Calculated properties

Compound & Space group & Functional & Remark & Result \\
\hline
Ta2BeB & P21/m & r2SCAN meta-GGA & - & shear modulus μ 191 GPa; elastic modulus 456 GPa \\
LaMg3Ir & Pnma & r2SCAN+rVV10 & - & density 5.76 g cm⁻³; decomposition energy (negative if stable) 25 meV/atom; E$_{coh}$ per atom 3.82 eV/atom; total DOS at the Fermi energy 0.59 per eV per atom \\
ordered NiSn$_{0.75}$Si$_{0.25}$(001) surface & P2$_1$/m & r2SCAN meta-GGA & on (001), nearest to Sn & DFT-r2SCAN reaction barrier for H$_2$O dissociation from the adsorbed molecular precursor 1.20 eV; r2SCAN activation energy for H$_2$O dissociation from the gas phase 0.76 eV; final-state energy for H$_2$O dissociation onto adjacent sites (r2SCAN) -0.09 eV; r2SCAN transition-state energy for H$_2$O dissociation 0.755 eV \\
Y$_{12}$Ag$_5$In(301) surface & Immm & r2SCAN meta-GGA & - & surface energy per unit area 1.13 J/m^2 \\